LDA gives AlAu5 in P4/mmm an E_f of -0.17 eV atom⁻¹.
RPA@r2SCAN predicts that Ti4Te3Se in C2 has an E_f of -0.83 eV atom⁻¹.
LAK predicts that Ga3NiSc3Si2 in P-62m has an E_f of -0.65 eV atom⁻¹.
LDA gives AlNaSe2 in C2 (remark: doubtful: it includes the strain energy of another functional's geometry) an E_f of -0.94 eV atom⁻¹.
LDA gives Cs2Sb2OTe3 in P1 (remark: doubtful: it includes the strain energy of another functional's geometry) an E_f of -0.73 eV atom⁻¹.
LDA predicts that CsIF in I4/mmm (remark: doubtful: it includes the strain energy of another functional's geometry) has an E_f of -2.07 eV atom⁻¹.
r²SCAN gives Ru2Ta in I4/mmm an E_f of -0.08 eV atom⁻¹.
optB86b-vdW gives Ag4CuCd in C2/m (remark: doubtful: it includes the strain energy of another functional's geometry) an E_f of 0.02 eV atom⁻¹.